Computed values

| compound | space group | method | result |
|---|---|---|---|
| monoclinic YVO₃ | C2/c | r2SCAN+U | conduction-band density-of-states effective mass 9.3 m₀; effective density of states at the conduction band edge at 300 K 7.2e+20 per cm³; energy offset of the next same-spin conduction band 0.06 eV; hole effective mass m_p* 16 m₀; hole density-of-states effective mass 13 m₀; effective DOS N_v (T = 300 K) 1.2e+21 per cm³ |
| monoclinic K₃Al(PO₄)₂ | C2/m | r2SCAN meta-GGA | conduction-band density-of-states effective mass 0.50 m₀; effective density of states at the conduction band edge at 300 K 8.9e+18 per cm³; energy of the next conduction band above the lowest one 1.77 eV; hole effective mass m_p* 2.2 m₀; hole density-of-states effective mass 4.4 m₀; effective DOS N_v (T = 300 K) 2.3e+20 per cm³ |
| MgFeTiO4 | P41 | r2SCAN+U | conduction-band density-of-states effective mass 1.0 m₀; effective density of states at the conduction band edge at 300 K 2.6e+19 per cm³; energy offset of the next same-spin conduction band 0.10 eV; separation between the spin-up and spin-down conduction band minima 0.40 eV; hole effective mass m_p* 26 m₀; hole density-of-states effective mass 15 m₀ |
| tetragonal ordered Sr₀.₅Ca₀.₅S | P4/nmm | r2SCAN+rVV10 | conduction-band density-of-states effective mass 0.91 m₀; effective density of states at the conduction band edge at 300 K 2.2e+19 per cm³; energy of the next conduction band above the lowest one 0.00 eV; hole effective mass m_p* 0.92 m₀; hole density-of-states effective mass 1.8 m₀; effective DOS N_v (T = 300 K) 5.8e+19 per cm³ |
| tetragonal MnGaNbO₆ | P4₂nm | r2SCAN+U | conduction-band density-of-states effective mass 0.99 m₀; effective density of states at the conduction band edge at 300 K 2.5e+19 per cm³; energy offset of the next same-spin conduction band 0.34 eV; hole effective mass m_p* 1.7 m₀; hole density-of-states effective mass 1.7 m₀; effective DOS N_v (T = 300 K) 5.7e+19 per cm³ |
| monoclinic magnesium tungsten oxide (MgWO₄) | P2/c | r2SCAN meta-GGA | conduction-band density-of-states effective mass 3.5 m₀; effective density of states at the conduction band edge at 300 K 1.6e+20 per cm³; energy of the next conduction band above the lowest one 0.58 eV; hole effective mass m_p* 2.7 m₀; hole density-of-states effective mass 2.5 m₀; effective DOS N_v (T = 300 K) 1e+20 per cm³ |
| monoclinic SrCaNiWO₆ | Pc | r2SCAN+U | conduction-band density-of-states effective mass 7.7 m₀; effective density of states at the conduction band edge at 300 K 5.3e+20 per cm³; energy offset of the next same-spin conduction band 0.00 eV; hole effective mass m_p* 5.7 m₀; hole density-of-states effective mass 8.1 m₀; effective DOS N_v (T = 300 K) 5.8e+20 per cm³ |
| orthorhombic Li₂AgIBr₂ | Cmc2₁ | r2SCAN+rVV10 | conduction-band density-of-states effective mass 0.37 m₀; effective density of states at the conduction band edge at 300 K 5.6e+18 per cm³; energy of the next conduction band above the lowest one 0.96 eV; hole effective mass m_p* 3.8 m₀; hole density-of-states effective mass 14 m₀; effective DOS N_v (T = 300 K) 1.4e+21 per cm³ |
| orthorhombic Sc₃GaTe₆ | Cmc2₁ | r2SCAN+rVV10 | conduction-band density-of-states effective mass 1.3 m₀; effective density of states at the conduction band edge at 300 K 3.6e+19 per cm³; energy of the next conduction band above the lowest one 0.13 eV; hole effective mass m_p* 0.48 m₀; hole density-of-states effective mass 0.87 m₀; effective DOS N_v (T = 300 K) 2e+19 per cm³ |
| trigonal Ba₃Ga₂HfO₈ | P3̄m1 | r2SCAN meta-GGA | conduction-band density-of-states effective mass 0.43 m₀; effective density of states at the conduction band edge at 300 K 7.1e+18 per cm³; energy of the next conduction band above the lowest one 0.49 eV; hole effective mass m_p* 5.1 m₀; hole density-of-states effective mass 6.9 m₀; effective DOS N_v (T = 300 K) 4.6e+20 per cm³ |
| monoclinic NiAsF | P2₁ | r2SCAN meta-GGA | conduction-band density-of-states effective mass 3.3 m₀; effective density of states at the conduction band edge at 300 K 1.5e+20 per cm³; energy offset of the next same-spin conduction band 0.29 eV; hole effective mass m_p* 0.96 m₀; hole density-of-states effective mass 2.4 m₀; effective DOS N_v (T = 300 K) 9.2e+19 per cm³ |
| monoclinic Ca₂HfWO₆ | P2₁/c | r2SCAN+U | conduction-band density-of-states effective mass 4.2 m₀; effective density of states at the conduction band edge at 300 K 2.2e+20 per cm³; energy offset of the next same-spin conduction band 0.00 eV; hole effective mass m_p* 5.4 m₀; hole density-of-states effective mass 10 m₀; effective DOS N_v (T = 300 K) 8e+20 per cm³ |
| Ba3TeSe2 | P-3m1 | r2SCAN+rVV10 | conduction-band density-of-states effective mass 1.0 m₀; effective density of states at the conduction band edge at 300 K 2.5e+19 per cm³; energy of the next conduction band above the lowest one 1.31 eV; hole effective mass m_p* 0.98 m₀; hole density-of-states effective mass 1.6 m₀; effective DOS N_v (T = 300 K) 5.1e+19 per cm³ |
| ilmenite-type zinc metasilicate | R3̄ | r2SCAN meta-GGA | conduction-band density-of-states effective mass 0.37 m₀; effective density of states at the conduction band edge at 300 K 5.6e+18 per cm³; energy of the next conduction band above the lowest one 3.17 eV; hole effective mass m_p* 3.4 m₀; hole density-of-states effective mass 13 m₀; effective DOS N_v (T = 300 K) 1.2e+21 per cm³ |
| monoclinic CsCuRhBr₆ | C2 | r2SCAN+rVV10 | conduction-band density-of-states effective mass 5.6 m₀; effective density of states at the conduction band edge at 300 K 3.3e+20 per cm³; energy offset of the next same-spin conduction band 1.25 eV; separation between the spin-up and spin-down conduction band minima 1.30 eV; hole effective mass m_p* 14 m₀; hole density-of-states effective mass 8.3 m₀ |
| rhombohedral Bi₆WO₁₂ | R3̄ | r2SCAN meta-GGA | conduction-band density-of-states effective mass 2.8 m₀; effective density of states at the conduction band edge at 300 K 1.2e+20 per cm³; energy of the next conduction band above the lowest one 0.17 eV; hole effective mass m_p* 1.2 m₀; hole density-of-states effective mass 2.4 m₀; effective DOS N_v (T = 300 K) 9.3e+19 per cm³ |
| rhombohedral CaCoF₆ | R3̄ | r2SCAN+U | conduction-band density-of-states effective mass 4.9 m₀; effective density of states at the conduction band edge at 300 K 2.7e+20 per cm³; energy offset of the next same-spin conduction band 1.19 eV; separation between the spin-up and spin-down conduction band minima 0.57 eV; hole effective mass m_p* 6.6 m₀; hole density-of-states effective mass 9.5 m₀ |
| monoclinic TlV₅S₈ | Cm | r2SCAN meta-GGA | conduction-band density-of-states effective mass 4.9 m₀; effective density of states at the conduction band edge at 300 K 2.7e+20 per cm³; energy offset of the next same-spin conduction band 0.03 eV; separation between the spin-up and spin-down conduction band minima 0.14 eV; hole effective mass m_p* 1.5 m₀; hole density-of-states effective mass 1.3 m₀ |
| monoclinic Ba₂TiS₄ | P2₁/m | r2SCAN+rVV10 | conduction-band density-of-states effective mass 3.4 m₀; effective density of states at the conduction band edge at 300 K 1.5e+20 per cm³; energy of the next conduction band above the lowest one 0.11 eV; hole effective mass m_p* 1.6 m₀; hole density-of-states effective mass 3.4 m₀; effective DOS N_v (T = 300 K) 1.5e+20 per cm³ |
| monoclinic Rb₃NdDy₂S₆ | C2/m | r2SCAN+rVV10 | conduction-band density-of-states effective mass 1.3 m₀; effective density of states at the conduction band edge at 300 K 3.9e+19 per cm³; energy of the next conduction band above the lowest one 0.39 eV; hole effective mass m_p* 0.89 m₀; hole density-of-states effective mass 1.8 m₀; effective DOS N_v (T = 300 K) 5.9e+19 per cm³ |
| C28H24N8O10Zn | P-1 | r2SCAN+rVV10 | conduction-band density-of-states effective mass 8.6 m₀; effective density of states at the conduction band edge at 300 K 6.3e+20 per cm³; energy of the next conduction band above the lowest one 0.45 eV; hole effective mass m_p* 20 m₀; hole density-of-states effective mass 11 m₀; effective DOS N_v (T = 300 K) 9.3e+20 per cm³ |
| rhombohedral Cs₂CrTe₃O₁₂ | R3̄m | r2SCAN meta-GGA | conduction-band density-of-states effective mass 2.2 m₀; effective density of states at the conduction band edge at 300 K 8.3e+19 per cm³; energy offset of the next same-spin conduction band 1.33 eV; hole effective mass m_p* 4.7 m₀; hole density-of-states effective mass 4.6 m₀; effective DOS N_v (T = 300 K) 2.4e+20 per cm³ |
| tetragonal K₂NbF₆ | P4₂/mnm | r2SCAN meta-GGA | conduction-band density-of-states effective mass 27 m₀; effective density of states at the conduction band edge at 300 K 3.6e+21 per cm³; energy offset of the next same-spin conduction band 0.00 eV; separation between the spin-up and spin-down conduction band minima 0.51 eV; hole density-of-states effective mass 31 m₀; effective DOS N_v (T = 300 K) 4.3e+21 per cm³ |
| monoclinic CuZn₂TeO₆ | P2₁/c | r2SCAN meta-GGA | conduction-band density-of-states effective mass 13 m₀; effective density of states at the conduction band edge at 300 K 1.1e+21 per cm³; energy offset of the next same-spin conduction band 0.00 eV; hole effective mass m_p* 6.5 m₀; hole density-of-states effective mass 8.5 m₀; effective DOS N_v (T = 300 K) 6.2e+20 per cm³ |